| compound | system | method | remark | highest harmonic wavenumber [cm-1] |
|---|---|---|---|---|
| [Ru(C2H3O2)2(H2O)4]⁺ in aqueous solution | octahedral, doublet, ligand bound by 2 carboxyl O; ligand, in any protonation state: acetate | B3LYP-D4/C-PCM with no outer waters | - | 3793 |
| [GeF(OH)5]²⁻ in aqueous solution | six-coordinate octahedral, total spin 0 | B3LYP-D4/C-PCM with no outer waters | - | 3812 |
| [Mn(OH)4(H2O)2]⁻(aq) | octahedral, S = 2 | B3LYP-D4/C-PCM with no outer waters | a structure keeps a stray imaginary mode | 3840 |
| aqueous species Zn(C2H8N2)(H2O)4²⁺ | octahedral, singlet, ligand bound by 2 amine N; ligand, in any protonation state: ethylenediamine | B3LYP-D4/C-PCM with no outer waters | - | 3833 |